Computed values

Calculations on the Cu(NH3)2Br (001) surface (C2/c) (H-terminated, with a half layer of Cu and NH beneath) with r²SCAN+rVV10 yield a filled surface-state level above E_v of 0.25 eV and a scalar surface stress ½ Tr f (positive if tensile) of 0.1 N/m.
With r²SCAN with HSE06 band edges, we obtain for P on S's site in BaRh2Ge4S6 (Pbca) (site 8c at 0.13 0.22 0.88, in the growth that favours it most) an E_form (E_F at midgap) of 0.75 eV.
Calculations on a substitutional Al impurity at the Si site in SrMg3SiN4 (I4_1/a) (optimal growth conditions for forming the defect) with r²SCAN with HSE06 band edges (remark: further charges may be stable) yield a formation energy E_f of the defect with charge +1 for a Fermi level at the top of the valence band of 1.83 eV, a formation energy E_f of the defect with charge 0 for a Fermi level at the top of the valence band of 1.24 eV and a formation energy E_f of the defect with charge -1 for a Fermi level at the top of the valence band of 1.84 eV.
With r2SCAN, we obtain for a (001) slab of SrCrO4 (strontium chromate) (P2_1/c) (O-terminated, with 2 O beneath, from the bulk band edges) a valence band maximum below the vacuum level of 7.83 eV.
Calculations on a randomly mixed alloy of Mo0.238Nb0.762Si2 (P6_222) with r2SCAN yield an average Mo–Si nearest-neighbor distance of 2.67 angstrom and an average Nb–Si nearest-neighbor distance of 2.69 angstrom.
Calculations on the LaMgPdGe2 (001) surface (I-4m2) (Ge-terminated, with La beneath) with r2SCAN yield a vacuum work function of 4.66 eV.
With r²SCAN+rVV10 with HSE06 band edges, we obtain for Zn on As's site in K4ZnAs2 (R-3m) a ZPL energy for electron capture by the +1 charge state of 0.74 eV, a relaxation energy for electron capture in charge state +1 of 0.32 eV, an avg. phonon energy (e⁻ capture at q = +1) of 16 meV, a HR factor S, lower limit (e⁻ capture, charge state +1) of 19.4, a classical electron capture barrier for charge state +1 of 0.14 eV and a peak photon energy emitted if electron capture by the +1 charge state is radiative of 0.42 eV.
Calculations on the Tm(OH)2Cl (10-1) surface (P2_1/m) (O-terminated, with H beneath, from the bulk band edges) with HSE06 (remark: 4f levels left out) yield a valence band maximum below the vacuum level of 7.31 eV.
Calculations on LaYBr6 (C2/m) with HSE06 yield a calculated monolayer bandgap E_g of 4.74 eV.
With r2SCAN, we obtain for the Y3Co3Al (010) surface (Cmcm) (terminated by 2 Y, with Co beneath) a vacuum work function of 2.41 eV.
Calculations on a substitutional As impurity at the Si site complexed with N at an interstitial site in 4H-silicon carbide (P6_3mc) with HSE06 yield a total magnetisation (charge state +2) of 0 μ_B, a total magnetisation (charge state +1) of 1 μ_B and a total magnetisation (charge state 0) of 0 μ_B.
Calculations on antisite Ga on the Ag sublattice in AgGaSiSe4 (I-4) with r²SCAN+rVV10 with HSE06 band edges (remark: further charges may be stable) yield a ZPL energy for electron capture by the +2 charge state of 1.35 eV, a relaxation energy for electron capture in charge state +2 of 0.45 eV, an avg. phonon energy (e⁻ capture at q = +2) of 21 meV, a HR factor S, lower limit (e⁻ capture, charge state +2) of 21.1, a classical electron capture barrier for charge state +2 of 0.45 eV and a peak photon energy emitted if electron capture by the +2 charge state is radiative of 0.90 eV.
Calculations on the (11-20) surface of ZnAlPS (R3m) (ending in ZnAlPS over ZnAlPS, from the bulk band edges) with HSE06 yield an E_vac − E_CBM of 3.32 eV.
Calculations on Li at an interstitial site in α-gallium(III) oxide with r²SCAN with HSE06 band edges yield a charge-state transition level (+/0) referenced to the VBM of 4.60 eV and a charge-state transition level (+/0) under the CBM of 0.02 eV.
With HSE06, we obtain for the (101) surface of δ-GeS2 (I41/acd) (ending in S over S and Ge, from the bulk band edges) an E_vac − E_CBM of 3.72 eV.
With r²SCAN with HSE06 band edges, we obtain for a substitutional Mg impurity at the Y site in Sr6YAl(BO3)6 (R-3) (remark: further charges may be stable) a FWHM at 300 K of the luminescence from electron capture by a centre of charge 0 of 0.82 eV.
Calculations on a neutral Ca-site vacancy in Ca2SnO4 (calcium orthostannate) (Pbam) (under calcium-rich conditions) with r2SCAN yield a defect formation energy (no ionic relaxation) of 10.72 eV and a variation of the total magnetic moment of 2 μ_B.
With r²SCAN+rVV10, we obtain for the (010) surface of RbAgUS3 (Cmcm) (ending in Rb over 2 S) a filled surface-state level above E_v of 0.18 eV and a scalar surface stress ½ Tr f (positive if tensile) of -0.2 N/m.
With r²SCAN+rVV10, we obtain for a (10-10) slab of cadmoselite (cadmium selenide) (CdSe-terminated, with CdSe beneath, from the bulk band edges) a valence band maximum below the vacuum level of 6.03 eV. When CdSe (wurtzite, P63mc) is measured, the ionisation energy is 6.62 eV (photothreshold).
Calculations on a substitutional B impurity at the Si site complexed with H at an interstitial site in sinoite (disilicon dinitride oxide) with HSE06 yield a binding energy of the complex for p-type limit, E_F = E_v (positive means attraction) of 0.35 eV, a binding energy of the complex for E_F = E_v + E_g/2 (positive means attraction) of 1.57 eV and a binding energy of the complex for neutral pair from neutral constituents (positive means attraction) of 4.89 eV.
With r²SCAN with HSE06 band edges, we obtain for a substitutional Be impurity at the B site in NaBS2O8 (P2/c) (remark: further charges may be stable) a charge-state transition level (0/-) referenced to the VBM of 2.46 eV and a charge-state transition level (0/-) under the CBM of 5.79 eV.
With r²SCAN+rVV10 with HSE06 band edges, we obtain for a substitutional Li impurity at the Mg site in ordered Mg0.5Zn0.5Se (Pmc2_1) (remark: further charges may be stable) a charge-state transition level (0/-) referenced to the VBM of 0.59 eV and a charge-state transition level (0/-) under the CBM of 2.41 eV.
Calculations on a N-site vacancy in ZnAl2GeN4 (I-42m) with HSE06 yield a charge-state transition level (0/-) referenced to the VBM of 3.89 eV and a charge-state transition level (0/-) under the CBM of 0.33 eV.
Calculations on the KDy(CO3)2 (001) surface (C2/c) (O-terminated, with O and O beneath, from the bulk band edges) with r2SCAN (remark: 4f levels left out) yield an E_vac − E_CBM of 1.99 eV.